* LaNi2Ge2 (I4/mmm): r2SCAN lowest ω_opt(Γ) (< 0 if imaginary) 22.54 cm^-1
* Cu4AlSn (F-43m): PET-MAD-S 1.6 (machine-learned potential) lowest ω_opt(Γ) (< 0 if imaginary) 32.48 cm^-1
* chalcopyrite CuAlS2 (I-42d): PBEsol lowest ω_opt(Γ) (< 0 if imaginary) 80.85 cm^-1, lattice thermal conductivity at 300 K, averaged over x, y and z 8.480 W/(m·K), lattice thermal conductivity κ_⊥ (normal to c) at 300 K 8.191 W/(m·K), c-axis component of the lattice thermal conductivity tensor at 300 K 9.057 W/(m·K), orientation-averaged phonon thermal conductivity at 300 K for isotopically pure material 8.512 W/(m·K)
* tetragonal TlInTe2 (I4/mcm), at 1.5 GPa: PBEsol (remark: doubtful: the smearing may have much effect on the result) lowest ω_opt(Γ) (< 0 if imaginary) 21.38 cm^-1
* AgZnAlTe3 (Cm): HSE06 lowest ω_opt(Γ) (< 0 if imaginary) 37.79 cm^-1
* In3As2 (R-3m): r2SCAN lowest ω_opt(Γ) (< 0 if imaginary) 58.40 cm^-1
* hexagonal MoP, +3% shear strain between [0001] and [11-20]: PET-MAD-S 1.6 (machine-learned potential) lowest ω_opt(Γ) (< 0 if imaginary) 327.1 cm^-1
* AuSnSb2 (Cmmm): r2SCAN lowest ω_opt(Γ) (< 0 if imaginary) 25.92 cm^-1
* MgZn2Cl6 (C2/m): rVV10 lowest ω_opt(Γ) (< 0 if imaginary) 57.37 cm^-1
* ZnPd2Cu (Fm-3m), -0.8% biaxial strain in the (110) plane: HSE06 lowest ω_opt(Γ) (< 0 if imaginary) 154.1 cm^-1
* Hg2Br3I (Cm), at 1 GPa: rVV10 lowest ω_opt(Γ) (< 0 if imaginary) 17.73 cm^-1
* Ta2AlC MAX phase (P63/mmc), +1.2% biaxial strain in the (10-10) plane: PET-OMAD-S (machine-learned potential) lowest ω_opt(Γ) (< 0 if imaginary) 57.24 cm^-1
* Sc3Rh2Zn (P4/mmm): MACE-MPA-0 (machine-learned potential) lowest ω_opt(Γ) (< 0 if imaginary) 86.48 cm^-1
* Cs4BeSb2 (R-3m): MACE-MPA-0 (machine-learned potential) lowest ω_opt(Γ) (< 0 if imaginary) 26.89 cm^-1
* Cu2HgPbSSe3 (Cm): r2SCAN lowest ω_opt(Γ) (< 0 if imaginary) 38.95 cm^-1
* YRh2Sn (I4/mmm), +3% shear strain between [110] and [001]: PET-OMAD-S (machine-learned potential) lowest ω_opt(Γ) (< 0 if imaginary) 114.8 cm^-1
* orthorhombic Ba2In2O5, +1.2% uniaxial strain along [100]: PBEsol lowest ω_opt(Γ) (< 0 if imaginary) 78.10 cm^-1
* RbSr2O6At (R-3): PET-MAD-S 1.6 (machine-learned potential) lowest ω_opt(Γ) (< 0 if imaginary) 84.57 cm^-1
* Ga3AlAs2Sb2 (Cmm2): PET-OMAD-S (machine-learned potential) lowest ω_opt(Γ) (< 0 if imaginary) 60.72 cm^-1, lattice thermal conductivity at 300 K, averaged over x, y and z 20.41 W/(m·K), orientation-averaged phonon thermal conductivity at 300 K for isotopically pure material 20.70 W/(m·K)
* WRuIr2 (I-4m2), on the lattice of WRuNi2: PBEsol lowest ω_opt(Γ) (< 0 if imaginary) 182.3 cm^-1
* NbPt (Amm2), -0.5% uniaxial strain along [001]: PET-MAD-S 1.6 (machine-learned potential) lowest ω_opt(Γ) (< 0 if imaginary) 82.03 cm^-1
* Cs2SeSO5 (P1): PBEsol lowest ω_opt(Γ) (< 0 if imaginary) 37.72 cm^-1
* Mg2YSi2 (P4/mmm): HSE06 lowest ω_opt(Γ) (< 0 if imaginary) 146.9 cm^-1
* Hf2V4CN5 (P3m1): PET-MAD-S 1.6 (machine-learned potential) lowest ω_opt(Γ) (< 0 if imaginary) 89.10 cm^-1
* WMo3N4 (P-3m1): MACE-MPA-0 (machine-learned potential) lowest ω_opt(Γ) (< 0 if imaginary) 95.73 cm^-1
* NbAl3 (Pm-3m): PET-OMAD-S (machine-learned potential) lowest ω_opt(Γ) (< 0 if imaginary) 207.1 cm^-1
* Mo3S2Se4 (P-3m1): r2SCAN+rVV10 lowest ω_opt(Γ) (< 0 if imaginary) 19.26 cm^-1
* LaBiGa2O6 (R3): r2SCAN+D3(BJ)-ATM lowest ω_opt(Γ) (< 0 if imaginary) 92.33 cm^-1, average high-frequency dielectric constant 5.196, long-wavelength refractive index n_∞ averaged over polarisation directions 2.279, n_e − n_o -0.067
* KIrTe2 (P63/mmc): PBEsol lowest ω_opt(Γ) (< 0 if imaginary) 22.29 cm^-1
* BaScAu2Ga2 (P-3m1): PET-OMAD-S (machine-learned potential) lowest ω_opt(Γ) (< 0 if imaginary) 59.02 cm^-1
* CsLi2F3 (I4/mmm): PBEsol lowest ω_opt(Γ) (< 0 if imaginary) 100.8 cm^-1, average high-frequency dielectric constant 2.430, long-wavelength refractive index n_∞ averaged over polarisation directions 1.559, n_e − n_o -0.001
* RuPt2AgAl2 (P-4m2): HSE06 lowest ω_opt(Γ) (< 0 if imaginary) 85.67 cm^-1